Computed values

Calculations on the reaction [C2H3O2]* + Ru(acac)3 → acac* + [C2H3O2]Ru(acac)2 (Ru(acac)3 = tris(acetylacetonato)ruthenium) at a full inhibitor layer of acetic acid (bound by AcOH + OH* → C2H3O2* + H2O; 0.7 per nm²) on methylated amorphous SiO2 as a model for SiOCH, with 2.8 Si–CH3 nm⁻² and 1.4 OH nm⁻² (lateral cell area: 1.45 nm²) with r2SCAN+rVV10 (remark: not checked against measurements; a higher saddle may lie on the way; an unconfirmed saddle; one patch of a glass that a learned potential made; the slab may have a lower form) yield a transition-state energy relative to the separated reactants of 1.36 eV.
Calculations on the reaction [C2H3O2]* + Mo(NtBu)2(NMe2)2 → NMe2* + [C2H3O2]Mo(NtBu)2(NMe2) (Mo(NtBu)2(NMe2)2 = bis(tert-butylimido)bis(dimethylamido)molybdenum) at a full inhibitor layer of acetic acid (bound by AcOH + NH2* → C2H3O2* + NH3; 4.3 per nm²), less one molecule per cell, on amorphous Si3N4 with 4.3 NH2 and 4.3 NH per 100 Å² of surface (lateral cell area: 1.16 nm²) with optB88-vdW//r2SCAN+rVV10 (remark: not checked against measurements; an unconfirmed saddle; its edge-sharing tetrahedra may be unusually reactive; one patch of a glass that a learned potential made; the slab has a lower form) yield a transition-state energy relative to the separated reactants of 1.05 eV and an activation energy from the adsorbed state of 2.31 eV.